crystal	symmetry	theory	principal component of the electric field gradient at the rubidium site [×10²¹ V/m²]	Rb quadrupolar asymmetry parameter η_Q	Rb quadrupolar coupling constant C_Q (absolute value) [MHz]	highest pure quadrupole resonance frequency of rubidium [MHz]	principal component of the electric field gradient at the gadolinium site [×10²¹ V/m²]	Gd quadrupolar asymmetry parameter η_Q
RbGdCl4	P2/c, No. 13	r2SCAN+rVV10	-1.52	0.92	4.89	2.77	9.23	0.87